- copper magnesium oxide (Cu$_2$MgO$_4$) [Fd$\bar{3}$m]: r²SCAN modulus of rigidity 66 GPa, Young's modulus 176 GPa
- tin ruthenium selenide (SnRu$_2$Se$_4$) [Aea2], no spin: r2SCAN+rVV10 calculated E$_g$ 0.1 eV
- scandium aluminate [P6$_3$cm]: r2SCAN+U crystal density 3.89 g cm⁻³; vs measured: ScAlO3 (perovskite, Pnma): density 4.28 g/cm³
- GaSnTaO6 [P-1]: the RPA on the rivals' mixture (on r2SCAN's orbitals) energy above the mixture of competing phases (RPA) 25 meV/atom
- barium chromium arsenide (BaCr$_2$As$_2$) [I4/mmm]: r²SCAN crystal density 5.75 g cm⁻³, energy relative to the most stable decomposition products -62 meV/atom, atomization energy per atom 3.69 eV/atom, DOS(E$_F$) 0.56 per eV per atom
- cobalt oxyhydroxide [R3m]: r2SCAN+rVV10 modulus of rigidity 64 GPa, Young's modulus 170 GPa
- tetragonal niobium oxyphosphate: DD-RSH-CAM with spin-orbit coupling calculated E$_g$ 6.6 eV
- Mg2Ti3O8 [P63mc]: r²SCAN crystal density 3.76 g cm⁻³, energy relative to the most stable decomposition products 48 meV/atom, atomization energy per atom 6.31 eV/atom
- Zn3Sb2P4 [P21/c], no spin: r2SCAN+rVV10 volume per atom 23 A^3/atom
- La-Cu-Al compound LaCuAl$_3$ [I4mm]: r²SCAN crystal density 4.80 g cm⁻³, energy relative to the most stable decomposition products -31 meV/atom, atomization energy per atom 4.23 eV/atom, DOS(E$_F$) 0.27 per eV per atom
- Hf-V-Ni compound Hf$_2$V$_5$Ni$_3$ [P2$_1$/m]: r²SCAN (remark: the magnetic order is undecided) largest local moment 1.46 μ_B, magnetisation μ$_{0M}$ 0.00 T, magnitude of the spin polarisation P at the Fermi energy 0.00 %
- barium strontium zirconium oxide (BaSrZrO$_4$) [P2$_1$/c]: r²SCAN crystal density 5.64 g cm⁻³, energy relative to the most stable decomposition products 31 meV/atom, atomization energy per atom 6.37 eV/atom
- aluminum molybdenum nitride (AlMo$_2$N$_5$) [P$\bar{3}$], no spin: r²SCAN volume per atom 14 A^3/atom
- platinum iridium oxide (Pt$_2$IrO$_6$) [Pmn2$_1$]: r²SCAN formation energy from the elements -0.7 eV/atom
- BaMnSbSe4 [C2/m]: r²SCAN largest local moment 4.23 μ_B, magnetisation μ$_{0M}$ 0.00 T, energy advantage of parallel spin alignment over the best alternative arrangement -18.8 meV per magnetic atom
- copper bismuth oxide (Cu$_4$Bi$_2$O) [C2/m]: r2SCAN+rVV10 crystal density 10.07 g cm⁻³, energy relative to the most stable decomposition products 204 meV/atom, atomization energy per atom 3.61 eV/atom, DOS(E$_F$) 0.26 per eV per atom